First-principles data

With DFT-LDA, we obtain for anatase TiO2:Mg,Ta (2 Mg and 4 Ta at Ti sites, 12-formula-unit cell) (most stable configuration found, cell and ions fully relaxed, P-1 symmetry, ideal anatase axes (a ≤ b), single-domain response at fixed strain, T = 0 K) (remark: the same calculation in r2SCAN+rVV10 missed its lab check) an effective dielectric constant along the a axis over a ±1 MV/cm field range of 40.1, a ΔP_a at E = 1 MV/cm of 3.47 μC/cm2 and an energy storage density at 1 MV/cm along the a axis of 1.73 J/cm³. With optB88-vdW//r2SCAN+rVV10, we obtain for an inhibitor layer of CF3C2H4SH (bound by CF3C2H4SH → C3H4SF3* + ½ H2) on bare Ru(0001) slab (1.57 nm² surface unit cell) (remark: r2SCAN+rVV10 missed its lab check on layers' densities and losses) a differential reaction energy per molecule between coverages of 3.8 and 4.4 nm⁻² of -2.29 eV, a differential reaction energy per molecule between coverages of 4.4 and 5.1 nm⁻² of -1.34 eV, a differential reaction energy per molecule between coverages of 5.1 and 5.7 nm⁻² of -1.32 eV and a differential reaction energy per molecule between coverages of 5.7 and 6.3 nm⁻² of 1.22 eV. Calculations on the gas-phase reaction SeH(OiPr) → SeH2 + Me2CO with r2SCAN-D4//PBE0-D3(BJ) (remark: not checked against measurements) yield a ΔH_rxn at 298 K of -56.6 kJ/mol. Calculations on gaseous Co(iPr-amd)⁺ (quartet, cation of: (N,N'-diisopropylacetamidinato)cobalt) with ωB97X-D3(BJ) yield a Co partial atomic charge (Hirshfeld) of 0.66 e, a Hirshfeld charge on the N,N'-diisopropylacetamidinato ligand of 0.34 e, a Co Hirshfeld spin population of 2.56 and a Hirshfeld spin population on the N,N'-diisopropylacetamidinato ligand of 0.44. With DD-r2SCAN, we obtain for a substitutional platinum impurity at the silicon site in zinc blende Si0.5Ge0.5 in F-43m (alloy with ordered site occupancies, energetically preferred defect structure taken separately for each charge) (remark: the spin is unsure; not checked against measurements) a relaxation volume ΔV_rel of the -1 charge state, Fermi energy at the valence band edge of 1.4 Å³, a relaxation volume in charge state -1 with the Fermi level at the conduction band minimum of 4.1 Å³, a lowest (most negative or least positive) strain derivative of the formation energy among defect orientations, (001) biaxial tension, charge state -1, Fermi level at the valence band maximum of -129 meV/%, a largest (most positive) strain derivative of the formation energy among defect orientations, (001) biaxial tension, charge state -1, Fermi level at the valence band maximum of 49 meV/%, a strain derivative of the defect formation energy for uniaxial stress along [110] (tensile strain positive), charge state -1, E_F at the VBM, minimum over defect orientations of -109 meV/% and an upper limit over orientations of the formation energy vs. tensile strain slope, uniaxial stress along [110], charge -1, Fermi energy at the valence band edge of 24 meV/%. With harmonic transition-state theory on optB88-vdW//rev-vdW-DF2, we obtain for the reaction RhCp(CO)2* + O* → RhCp(CO)* + CO2* on Rh(211) (remark: the same calculation in rev-vdW-DF2 missed its lab check on barriers; the saddle is only one stage's, and another may be higher; the barrier may be far too high, as the path may not begin at the reactant's lowest pose; DFT didn't follow the whole path) a 300 °C reverse rate constant per site at unit coverages, log10(k/s⁻¹) of 3.7. With r2SCAN ΔSCF on r2SCAN+rVV10 geometries, we obtain for a surface Hf atom (bonded to 4 O and 2 F, and to Cl of the adsorbate; 1.0 Å below the adsorbate-free surface's top heavy atom) beside intact adsorbed HfCl4 on fluorinated m-HfO2(001) with 7.6 bridging F/nm² (adsorbed at a surface density of 0.95 × 10¹⁴ per cm²) (remark: its lab check passed, but had no case like this; one of several forms of this termination; the surface is metastable, as it has a lower form; less sure for a transition metal in a compound) a Hf 4f7/2 chemical shift referenced to the substrate's own Hf 4f7/2 line of 0.05 eV, an initial-state Hf 4f7/2 chemical shift referenced to the substrate signal of -0.16 eV and a final-state term of ΔE_B(Hf 4f7/2) relative to the substrate peak of 0.21 eV. With a collision-limit estimate on r2SCAN-D4//PBE0-D3(BJ), we obtain for the gas-phase reaction [V(SH)4]2 → 2 V(SH)4 (remark: not checked against measurements; a ground state's spin is unsure; at the collision or kT/h limit) a log10 of the upper limit to the high-pressure-limit rate constant (s⁻¹) at 300 °C of 13.1 and a log10 of the upper limit to the high-pressure-limit rate constant (s⁻¹) at 400 °C of 13.1. Calculations on the reaction Ta(N(CH3)2)2N* → Ta(N(CH3)2)2* + N* on N-terminated ε-TaN(10-11) with rev-vdW-DF2 (remark: this method puts whole depositions too far uphill) yield an energy change of the surface reaction, each species adsorbed on its own of 1.27 eV. Calculations on a Zn atom (neighbours O at 2.02, 2.04, 2.08, 2.13, 2.35 and 2.36 Å; nearest metal Zn at 2.71 Å; 2.47 Å from the defect) at interstitial H (charge +1; as a hydroxyl; nearest metals Zn at 2.4 Å, Zn at 2.4 Å, Zn at 2.5 Å, Zn at 2.7 Å and Zn at 2.8 Å) in amorphous In-Ga-Zn oxide (In:Ga:Zn = 1:1:4) with LAK on r2SCAN geometries (remark: such values missed their lab check; a learned potential made the glass) yield a ⁶⁷Zn quadrupole coupling constant (C_Q) of -17.3 MHz and an asymmetry parameter of the nuclear quadrupole interaction of 0.24. Calculations on wurtzite-type Al0.75Sc0.25N containing Si at 6.25% of cation sites and charge-balancing cation vacancies at 2.08% of cation sites (0 GPa, Al32Sc12Si3N48 quasirandom supercell, single configuration) with r2SCAN+rVV10 yield a crystal density of 3.349 g/cm³, an effective polar optical phonon frequency in the plane normal to c of 617 cm⁻¹ and an effective polar-mode frequency along the c-axis of 511 cm⁻¹. Calculations on a substitutional carbon impurity at the oxygen site in quartz (silica) in P3221 (net magnetization 0 μB (q = +2), 1 μB (q = +1)) with DD-r2SCAN (remark: one charge is never the lowest (negative U); such values missed their lab check) yield a vertical emission energy for radiative electron capture at charge state +2 of 5.19 eV, a vertical photoionization energy for electron emission from charge state +1 of 8.52 eV, a photon energy of vertical emission on hole capture at charge +1, if radiative of 2.07 eV and a vertical photoionisation energy for hole release from charge state +2 of 5.39 eV.